First-principles data

Ge1 La1 Ru3 Si1 (space group P63/mmc, hexagonal); DFT-r2SCAN (remark: doubtful: it includes the strain energy of another functional's geometry); ΔE_mix vs. P6/mmm LaRu3Ge2 and P6/mmm LaRu3Si2: 8.637 meV/atom